Simulation summary

r2SCAN+rVV10 predicts that an isolated slab with 3 metal-atom layers built from bulk ferroelectric Pca21 ZrO2 in the (111) orientation (polar axis c, with 1 × (F⁻ added on the positive face and O replaced by F on the negative face) per 46 Å² cell) (remark: not checked against measurements) has a mean bond length of F bound to 1 cation (at the polarization's positive face) of 1.97 Å, a mean Bader charge of F bound to 1 cation (at the polarization's positive face) of -0.75 e, an average bond length d_avg of O coordinated to 2 metal atoms at the surface with positive polarization charge of 2.00 Å, a mean net Bader charge of O coordinated to 2 metal atoms at the positive polar face of -1.25 e, an average bond length d_avg of O coordinated to 3 metal atoms at the surface with positive polarization charge of 2.17 Å and a mean net Bader charge of O coordinated to 3 metal atoms at the positive polar face of -1.33 e.
r2SCAN+rVV10 gives a free-standing (111) film of 5 cation layers cut from polar orthorhombic (Pca21) Hf0.5Zr0.5O2 (polar axis c, Hf and Zr in alternate planes, with 1 × (F⁻ added on the positive face and H⁺ added on the negative face) per 45 Å² cell) (remark: not checked against measurements) a mean bond length of F bound to 1 cation (at the polarization's positive face) of 1.98 Å, a mean Bader charge of F bound to 1 cation (at the polarization's positive face) of -0.75 e, an average bond length d_avg of O coordinated to 2 metal atoms at the surface with positive polarization charge of 2.00 Å, a mean net Bader charge of O coordinated to 2 metal atoms at the positive polar face of -1.24 e, an average bond length d_avg of O coordinated to 3 metal atoms at the surface with positive polarization charge of 2.17 Å and a mean net Bader charge of O coordinated to 3 metal atoms at the positive polar face of -1.33 e.
r2SCAN+rVV10 predicts that a free-standing (111) film of 5 cation layers cut from monoclinic (P21/c) HfO2 (with 1 HF taken up on each face per 49 Å² cell) (remark: not checked against measurements) has an average bond distance of surface fluorine coordinated by 1 cation of 1.97 Å, an average Bader charge of surface F bonded to 1 cation of -0.74 e, a ⟨M–O⟩ bond length of 2-coordinated surface O atoms of 2.01 Å, a mean QTAIM charge of surface O with 2 nearest-neighbour cations of -1.28 e, a ⟨M–O⟩ bond length of 3-coordinated surface O atoms of 2.13 Å and a mean QTAIM charge of surface O with 3 nearest-neighbour cations of -1.32 e.
r2SCAN+rVV10 predicts that a theta-Al2O3 (001) slab model (space group C2/m, 6 cation layers, no substrate) (indexed on a 11.8 × 2.9 × 5.6 Å cell, 2×1 cell, with 2 HF taken up on each face per 34 Å² cell) (remark: not checked against measurements) has an average bond distance of surface fluorine coordinated by 1 cation of 1.67 Å, an average Bader charge of surface F bonded to 1 cation of -0.85 e, a ⟨M–O⟩ bond length of 3-coordinated surface O atoms of 1.78 Å, a mean QTAIM charge of surface O with 3 nearest-neighbour cations of -1.66 e, a ⟨M–O⟩ bond length of 4-coordinated surface O atoms of 1.93 Å and a mean QTAIM charge of surface O with 4 nearest-neighbour cations of -1.68 e.
r2SCAN+rVV10 predicts that an isolated slab of 6 cation layers cleaved from bulk brookite TiO2 parallel to (001) (indexed on a 9.2 × 5.4 × 5.1 Å cell, with 1 × (O replaced by 2 F) on each face per 50 Å² cell) (remark: not checked against measurements) has an average bond distance of surface fluorine coordinated by 1 cation of 1.79 Å, an average Bader charge of surface F bonded to 1 cation of -0.65 e, a ⟨M–F⟩ bond length of 2-coordinated surface F atoms of 2.01 Å, a mean QTAIM charge of surface F with 2 nearest-neighbour cations of -0.73 e, a ⟨M–O⟩ bond length of 2-coordinated surface O atoms of 1.83 Å and a mean QTAIM charge of surface O with 2 nearest-neighbour cations of -1.07 e.